gas-phase reaction Nb(NtBu)Et3 → Nb(NtBu)Et2 + Et | ωB97M(2)//PBE0-D3(BJ) (remark: not checked against measurements) | bond dissociation enthalpy at 298 K: 274.1 kJ/mol
scission of surface-bound Co(PF3)2 into surface-bound Co(PF3) and PF3 on the Al/Co termination of CoAl(110) | rev-vdW-DF2 (remark: an earlier saddle may be higher; the saddle is mainly another motion than the bond's breaking) | Co-F distance in the transition state (breaking bond): 2.16 Å | magnitude of the transition state's imaginary frequency (rigid slab): 77 cm-1 | net Bader charge on the adsorbate in the transition state: -0.76 e | zero-point correction to the forward barrier: -0.04 eV
oxygen vacancy near the SiO2/Si(001) interface, 0.6 Å from interface 2 in a-SiO2, coordinated by 2 Si | r2SCAN (remark: one site in one model; the same calculation in HSE06 missed its lab check) | effective correlation energy U (charge +1): -1.28 eV
Ni/Si-terminated NiSi(111) with adsorbed SiI | optB88-vdW//rev-vdW-DF2 (remark: the same calculation in rev-vdW-DF2 missed its lab check) | formation energy (against SiH4(g), HI(g) and H2(g)): -1.89 eV
F_O in amorphous In-Ga-Zn-O (In:Ga:Zn = 1:4:1), charge -1, as a fluoride ion, with two electrons trapped near it, with F bonded to Zn at 2.02 Å, Zn at 2.05 Å, In at 2.35 Å | r2SCAN (remark: a learned potential made the glass) | highest harmonic wavenumber of the defect's atoms, with the host held: 337 cm-1 | Bader charge of that F: -0.82 e
H2O/2OH defect from one additional water molecule in amorphous In-Ga-Zn-O (cation composition 2:1:2), charge 0, as two hydroxyls, with O bonded to In at 2.11 Å, In at 2.22 Å, and O bonded to Ga at 1.85 Å, In at 2.16 Å | r2SCAN (remark: a learned potential made the glass) | highest harmonic wavenumber of the defect's atoms, with the host held: 3214 cm-1 | mean Bader charge of that O: -1.30 e
the reaction Rh(CH2CHCH2)3* → Rh(CH2CHCH2)2(CH2CHCH)* + H* on Rh(111) precovered with 5.1 H per nm², 1.57 nm² cell | rev-vdW-DF2 (remark: this method missed its lab check on clean surfaces' barriers) | activation barrier from the adsorbed reactant: 0.58 eV | energy of the transition state less that on the clean surface, both relative to the gas: -0.01 eV
gas-phase dissociative ionization e⁻ + RhCp(PF3) → RhCp + PF3⁺ + 2 e⁻ | PBE0-D3(BJ)//ωB97X-D3(BJ) (remark: not checked against measurements; a ground state's spin is unsure) | thermochemical threshold energy at 0 K: 13.11 eV